Simulation summary

LDA predicts that Be2Si2P3Sb (C2) has a conduction-band effective mass of 0.26 mₑ.
PBEsol predicts that ordered Ta₀.₅Nb₀.₅P (No. 156) has a calculated band-gap energy of 0.00 eV.